{"formula": "TiRhPdCu", "sg": "Pmmm, No. 47", "case": "Zr on the Ti site (ZrTi), 1 out of 8", "xc": "optPBE-vdW", "DOS near E_F (about ±0.4 eV) [states/eV per atom]": 0.428}
{"formula": "(110)-oriented La5PtZn4 surface", "sg": "P4/mmm, No. 123", "case": "10.4 Å thick layer", "xc": "r2SCAN+SOC", "remark": "doubtful: it includes the strain energy of another functional's geometry", "E_surf [J/m²]": 0.81}
{"formula": "TiTa2V3C3", "sg": "P3m1, No. 156", "case": "Fe on the vanadium site (Fe_V) (site 1 of 3), 1 out of 12", "xc": "r²SCAN", "a-axis length [Å]": 2.992, "c-axis length [Å]": 14.07, "mean dopant–neighbour distance over the 3 closest atoms [Å]": 1.959, "volume change per atom [%]": -0.588}
{"formula": "Sc4In3AlN8", "sg": "Pm, No. 6", "case": "neutral N vacancy (VN) (next to 2 Al, 3 In and 1 Sc), supercell size: 32 atoms, reference: pure elements", "xc": "HSE", "remark": "doubtful: it includes the strain energy of another functional's geometry", "formation energy [eV]": 2.47}
{"formula": "Sc2Zn2Sn", "sg": "P4/mbm", "case": "(100) surface, 13.6 Å film", "xc": "PET-MAD-S 1.6 (machine-learned potential)", "E_surf [J/m²]": 1.33}
{"formula": "ordered Hf0.75Zr0.25Fe", "sg": "P4/mmm, No. 123", "xc": "MACE-MPA-0 (machine-learned potential)", "lowest zone-center optical phonon frequency (negative if imaginary) [cm^-1]": 54.27}
{"formula": "Mg4Au2Sn", "sg": "R-3m, No. 166", "xc": "vdW-DF3-opt1", "DOS near E_F (about ±0.4 eV) [states/eV per atom]": 0.331}
{"formula": "WB", "sg": "C2/c, No. 15", "case": "F on the B site (FB), 1 out of 14", "xc": "r²SCAN", "a-axis length [Å]": 3.166, "unit-cell edge length b [Å]": 8.535, "c-axis length [Å]": 3.126, "mean dopant–neighbour distance over the 2 closest atoms [Å]": 2.175, "volume change per atom [%]": 2.059}
{"formula": "TiNb3S6", "sg": "P6322, No. 182", "case": "P on the S site (PS), 1 out of 24", "xc": "GGA-PBEsol", "substitution energy [eV]": 1.19}
{"formula": "ScTe", "sg": "P63/mmc", "case": "(11-20) surface, 6.1 Å film", "xc": "SevenNet-l3i5 (machine-learned potential)", "E_surf [J/m²]": 0.54}
{"formula": "LiCd2GaSeS3", "sg": "Cm, No. 8", "xc": "MACE-MPA-0 (machine-learned potential)", "atomic volume [Å³/atom]": 24.3}
{"formula": "(311)-oriented L12 PdCu3 surface", "sg": "Pm-3m, No. 221", "case": "5.5 Å thick layer", "xc": "r²SCAN", "average distance from each atom to its closest neighbor [Å]": 2.495, "height difference between the highest and lowest nuclei in the film [Å]": 4.328, "closest atom–atom distance [Å]": 2.451}
{"formula": "Sb2SeTe2", "sg": "P-1, No. 2", "case": "I on the Se site (ISe) (6-fold site), 1 out of 6", "xc": "rVV10", "substitution energy [eV]": 0.09}
{"formula": "Co2Ni2PdSi10", "sg": "Imm2, No. 44", "xc": "vdW-DF-cx", "computed bandgap [eV]": 0.00}
{"formula": "tetragonal Pt2Si", "case": "Ag on the Si site (AgSi), 1 out of 8", "xc": "GGA-PBEsol", "remark": "doubtful", "substitution energy [eV]": 3.34}
{"formula": "HgZn2SSe2", "sg": "Imm2, No. 44", "xc": "r2SCAN+D3(BJ)-ATM+SOC", "electron band mass [m0]": 0.09}
{"formula": "ordered Ge0.5Si0.5O2", "sg": "P-421m, No. 113", "case": "neutral O vacancy (VO) (next to 1 Ge and 2 Si), cell size N_atoms = 24", "xc": "B3LYP", "computed width of the largest electronic gap close to E_F [eV]": 4.189, "computed energy of the lowest unoccupied state relative to the highest occupied state [eV]": 4.189}
{"formula": "Cs6Li9SBr14", "sg": "Cm, No. 8", "xc": "DFT-LDA", "largest on-site spin moment [μB]": 0.374}
{"formula": "CrPt2Al4", "sg": "C2/m", "case": "Ge substituting for Al (11-fold site), 1 in 24", "xc": "MS-B86bl", "remark": "doubtful: it includes the strain energy of another functional's geometry", "substitution energy [eV]": 1.14}
{"formula": "Rb2Cu2STe", "sg": "Amm2, No. 38", "case": "neutral Cu-on-Te antisite (CuTe), supercell size: 36 atoms, reference: pure elements", "xc": "MACE-MPA-0 (machine-learned potential)", "formation energy [eV]": 3.34}
{"formula": "Ti2N", "sg": "P-3m1, No. 164", "case": "C on the N site (CN), 1 out of 9", "xc": "r2SCAN+D3(BJ)-ATM", "DOS near E_F (about ±0.4 eV) [states/eV per atom]": 0.758}
{"formula": "MgNi2Ga", "case": "(110)-oriented film, thickness ≈ 8 Å, Al substituted for the outermost Ga", "xc": "HSE", "vacuum work function [eV]": 4.30}
{"formula": "Au6In3Sb2", "sg": "P21/c, No. 14", "xc": "GGA-PBEsol", "remark": "without LO-TO splitting", "highest Γ-point phonon frequency [cm^-1]": 162}
{"formula": "Sn6SiO8", "sg": "I-4m2, No. 119", "xc": "r2SCAN+D3(BJ)", "computed width of the largest electronic gap close to E_F [eV]": 1.654, "computed energy of the lowest unoccupied state relative to the highest occupied state [eV]": 1.654}
{"formula": "(100)-oriented FrAuSe surface", "sg": "Cmcm, No. 63", "case": "3.6 Å thick layer", "xc": "GGA-PBEsol", "E_surf [J/m²]": 0.17}
{"formula": "YZrSe3", "sg": "P21/m, No. 11", "xc": "r2SCAN+SOC", "computed bandgap [eV]": 0.00}
{"formula": "(100)-oriented Ti2PtSi2 surface", "sg": "P4/mbm, No. 127", "case": "15.4 Å thick layer", "xc": "GGA-PBEsol", "DOS near E_F (about ±0.2 eV) [states/eV per atom]": 0.717}
{"formula": "Sr2CuP2O8", "sg": "C2/m", "case": "neutral O vacancy (site 1 of 3), 26-atom cell", "xc": "PBEsol+DMFT", "remark": "not the ground state", "highest long-lived on-site d-electron moment in the paramagnetic (PM) phase [μB]": 0.871, "largest unscreened (instantaneous) d-shell local moment [μB]": 0.947}
{"formula": "MgTaRuIr", "sg": "F-43m", "case": "(110) surface, 19.8 Å film", "xc": "DFT-LDA", "vacuum work function [eV]": 4.67}
{"formula": "WMoSeTe3", "sg": "P3m1, No. 156", "xc": "DFT-LDA", "computed width of the largest electronic gap close to E_F [eV]": 0.342, "computed energy of the lowest unoccupied state relative to the highest occupied state [eV]": 0.342}
{"formula": "TaMnTe2", "sg": "P21/c, No. 14", "xc": "rVV10", "bulk elastic modulus [GPa]": 50}
{"formula": "(110)-oriented Sc5Pt4Sn surface", "sg": "P4/mmm, No. 123", "case": "9.2 Å thick layer", "xc": "HSE", "DOS near E_F (about ±0.2 eV) [states/eV per atom]": 0.339}